Calculated properties

clean Co(0001) surface, surface Co atom (bonded to H and 9 Co, and to Si of the adsorbate; 0.1 Å above the adsorbate-free surface's top heavy atom; one of 3 alike) beside reacted SiH3Cl (split into ClH2Si (on Co) and H (on Co)), adsorption density 1.19 nm⁻²; r2SCAN+rVV10 (remark: other products may be lower); length of the Co–H bond 1.62 Å; minimum bond distance r<sub>min</sub>(Co–Co) 2.42 Å; upper end of the Co–Co bond-length range 2.60 Å; bond length between surface Co and adsorbate Si 2.22 Å